DFT results

When cubic CsNa$_2$As (cesium sodium arsenide) (Fm$\bar{3}$m) is calculated with OFR2, the average electron effective mass is 0.12 m_0.